Ti$_{3}$CN$_{2}$ (space group No. 164), O atom occupying a N lattice site, 1 of 8 replaced by DFT (LDA) => mean density of states in a window of roughly ±0.4 eV centred on E$_{F}$ 0.395 states/eV per atom
Ba$_{2}$TiMnSb$_{4}$ (100) (space group No. 119), film 4.4 angstroms in thickness by DFT-PBE (remark: doubtful) => ionization potential 4.08 eV
Mo2CSi (space group Pmn21), (100) surface, 6.0 Å film by DFT-PBEsol => surface energy 2.87 J/m^2
Mg$_{3}$SeTe$_{2}$ (space group No. 12), Cl atom occupying a Se lattice site, with 25% chlorine by mBJ => computed largest energy gap near the Fermi level 1.287 eV, computed energy gap between occupied and unoccupied states 0.000 eV
Au, (111)-oriented slab, thickness of about 7 Å, with substitution of the outermost Au by Ni by DFT (r2SCAN) => net spin moment 0.56 μ_B/atom
CuPt-ordered InGaSb$_{2}$ (11$\bar{2}$0), film 6.8 angstroms in thickness by DFT (r2SCAN) => surface energy 0.49 J/m^2
Cu2WS2Se2 (space group Fmm2), sheet, 1 layer by rSCAN (remark: doubtful) => ionization potential 5.55 eV
PtSTe (11$\bar{2}$0) (space group No. 156), film 9.6 angstroms in thickness by RPBE (remark: doubtful: it includes the strain energy of another functional's geometry) => surface energy 0.62 J/m^2
PbGeO$_{4}$ (010) (space group No. 65), film 6.9 angstroms in thickness by DFT-PBE => computed VBM–CBM gap 0.37 eV
rhombohedral V$_{2}$O$_{3}$, neutral missing O atom, supercell of 40 atoms by DFT-PBE => avg. 1NN radial relaxation around the defect (+ outward, − inward) -0.053 Å, greatest distance moved by any host atom 0.078 Å
coloradoite (HgTe), (110) facet, film 6.9 angstroms in thickness by DFT-PBEsol => EA 4.15 eV; vs experimental value: HgTe (F-43m): electron affinity = 5.5 eV
Y$_{2}$Sc$_{2}$InN$_{5}$ (space group No. 12) by PET-MAD-S 1.6+D3(BJ) (machine-learned potential) => G$_{Hill}$ 119.4 GPa, Young's modulus E in the Hill approximation 289.4 GPa, VRH Poisson's ratio 0.212, isotropic aggregate V$_{P}$ 7.466 km/s, aggregate shear-wave velocity V$_{S}$ 4.515 km/s, Θ$_{D}$ (elastic) 634.8 K
Al3InP4 (space group P-43m) by DFT-PBE => mixing enthalpy with respect to F$\bar{4}$3m AlP and F$\bar{4}$3m InP 12.75 meV per atom
NaMo$_{3}$Se$_{3}$ (0001) (space group No. 176), film 9.0 angstroms in thickness by DFT-PBE (remark: doubtful: the gap is so narrow that the bands may be crossed or inverted) => computed VBM–CBM gap 0.06 eV
Li2HfWO6 (space group R3), Nb substituting for Hf, 1 in 4 by DFT-PBE (remark: doubtful) => net μ$_{spin}$ per cell 0.331 μ_B, maximum local spin moment 0.072 μ_B
BaCu$_{2}$As$_{2}$ (101) (space group No. 139), film 11.8 angstroms in thickness by DFT (r2SCAN) => electron work function 4.49 eV